Simulation summary

compound; case; theory; remark; result
gaseous LaMe2⁻; singlet, anion of: dimethyllanthanum; B2GP-PLYP-D3(BJ)//ωB97X-D3(BJ); -; relative electronic energy of the triplet (singlet = 0) 0.44 eV
gaseous MoO2(NEtMe)⁻; singlet, anion of: (ethylmethylamido)dioxomolybdenum; ωB97M-V//ωB97X-D3(BJ); -; relative electronic energy of the triplet (singlet = 0) 0.34 eV
gaseous IrOF; name: fluorooxoiridium; B2GP-PLYP-D3(BJ)//ωB97X-D3(BJ); -; relative electronic energy of the triplet (singlet = 0) 1.09 eV
gaseous HfF⁺; singlet, cation of: hafnium monofluoride; B2GP-PLYP-D3(BJ)//ωB97X-D3(BJ); -; relative electronic energy of the triplet (singlet = 0) 0.21 eV
gaseous IrF3(OH)⁺; singlet, cation of: trifluoro(hydroxo)iridium; r2SCAN-D4//ωB97X-D3(BJ); a ground state's spin is unsure; "relative electronic energy of the triplet (singlet = 0) -0.17 eV; Eel(S = 2) − Eel(S = 0) 0.05 eV"
gaseous Mo(MeCp)(CO)2⁻; singlet, anion of: dicarbonyl(methylcyclopentadienyl)molybdenum; ωB97M-V//ωB97X-D3(BJ); -; relative electronic energy of the triplet (singlet = 0) 0.21 eV
gaseous Ru(allyl)(cod)⁺; singlet, cation of: (allyl)(1,5-cyclooctadiene)ruthenium; ωB97M-V//ωB97X-D3(BJ); -; relative electronic energy of the triplet (singlet = 0) 0.22 eV
gaseous RhF4⁺; singlet, cation of: rhodium tetrafluoride; ωB97M-V//ωB97X-D3(BJ); a ground state's spin is unsure; relative electronic energy of the triplet (singlet = 0) 0.26 eV